DFT results

According to PBEsol ΔSCF on r2SCAN+rVV10 geometries, a surface Si atom (bonded to 3 N, and to O of the adsorbate; 0.3 Å below the adsorbate-free surface's top heavy atom; one of 3 alike) beside intact adsorbed W(CO)6 on clean β-Si3N4(0001) slab (adsorbed at an areal density of 0.67/nm²) (remark: its lab check passed, but had no case like this; the surface is metastable, as it has a lower form) has a Si 2p3/2 BE (vs. E_vac of the adsorbate-free surface, one-point calibration to experiment) of 107.34 eV and a silicon 2p3/2 core-electron binding energy shift (ΔCEBE) from the same level in the substrate of 0.61 eV. At the PBEsol ΔSCF on r2SCAN+rVV10 geometries level, a surface Si atom (bonded to H and 2 Si, and to Br of the adsorbate; 1.6 Å below the adsorbate-free surface's top heavy atom) beside reacted Br2 (split into 2 × Br (on Si)) on OH- and H-passivated Si(100)-2×1 (one of each per dimer, OH lining one side of the row and H the other) (adsorbed at an areal density of 0.85/nm²) (remark: its lab check passed, but had no case like this; the surface is metastable, as it has a lower form; other products may be lower) shows a Si 2p3/2 BE (vs. E_vac of the adsorbate-free surface, one-point calibration to experiment) of 104.68 eV and a silicon 2p3/2 core-electron binding energy shift (ΔCEBE) from the same level in the substrate of 0.97 eV.